Simulation summary

Formula; Symmetry; Functional; Remark; Result
HfAuAl; F-43m; PBEsol; doubtful; hole eff. mass (directional harmonic avg.) 1.048 m₀
CsLi2SeCl; I4mm; LDA; doubtful; hole eff. mass (directional harmonic avg.) 1.425 m₀
SrCaAuAs; F-43m; PBEsol; doubtful: the gap is so narrow that the bands may be inverted; hole eff. mass (directional harmonic avg.) 0.119 m₀
ordered Sn0.5Si0.5S2; I-4; r2SCAN; -; hole eff. mass (directional harmonic avg.) 0.909 m₀
Ba3Ca3Bi2SbH3; R32; PBEsol; -; "hole eff. mass (directional harmonic avg.) 0.721 m₀; Voigt–Reuss–Hill shear modulus 16.68 GPa; Hill-averaged Young's modulus 43.06 GPa; maximum zone-centre vibrational frequency of the computational cell 843.5 cm^-1; energy relative to the composition-weighted average of BaCaBiH and BaCaSbH in their P-6m2 forms 0.514 meV/atom; Hill-averaged Poisson ratio 0.291"
AlB4N5; I-4; PBEsol+D3; -; hole eff. mass (directional harmonic avg.) 0.595 m₀
KNa2TlBr3Cl; Pm; SCAN; -; hole eff. mass (directional harmonic avg.) 1.692 m₀
ZnHgSSe; Cc; AK13; -; hole eff. mass (directional harmonic avg.) 0.353 m₀